La3Ag4Sn2Ge2 in C2/m, (110) surface, 6.5 Å film by DFT-r2SCAN -> density of states within about 0.2 eV of the Fermi level 0.745 states/eV per atom